Computed values

Within DFT-PBE, the point defect V_O (q = 0) (4-fold site) in hexagonal cesium tungsten oxide CsW3O9 (space group P6/mmm) (26 atoms/cell) is found to have a N(E) within ~0.4 eV of E_F of 0.174 states/eV per atom.

A (110) slab of cubic intermetallic CoTi (space group Pm-3m) (film thickness 8.3 Å) was studied in RPBE (remark: doubtful), where its N(E) within ~0.2 eV of E_F equals 0.855 states/eV per atom.

A sheet of MoSSe (space group P-3m1) (3 layers) was studied in MS2 (remark: doubtful), where its CBM depth below vacuum equals 4.66 eV.

A (10-10) slab of wurtzite CdSe (space group P63mc) (film thickness 7.6 Å) was studied in DFT-r2SCAN, where its CBM depth below vacuum equals 4.28 eV. Experimentally, CdSe (wurtzite, P63mc) has an electron affinity of 4.95 eV (300 K).

A (11-20) slab of trigonal ZrSiC2 (space group P3m1) (film thickness 6.6 Å) was studied in DFT-PBEsol (remark: doubtful: the cells may differ in a second way, such as a distortion that only some of them made, so their differences needn't come from the stated change), where its CBM depth below vacuum equals 3.06 eV.

A (001) slab of orthorhombic Zr3CN2 (space group Immm) (film thickness 4.9 Å) was studied in PET-OMat-S (machine-learned potential), where its E_surf equals 2.35 J/m².

A (10-10) slab of trigonal potassium titanium fluoride K2TiF6 (space group P-3m1) (film thickness 19.8 Å) was studied in DFT-PBE, where its ionization potential (IP) equals 7.33 eV.

The point defect V_Nb (q = 0) (next to 4 C and 2 N) in orthorhombic Nb2CN (space group Pmm2) (32-site supercell, all Δμ = 0 relative to the elemental phases) was studied in AM05 (remark: doubtful: it includes the strain energy of another functional's geometry), where its ΔE_f equals 4.90 eV.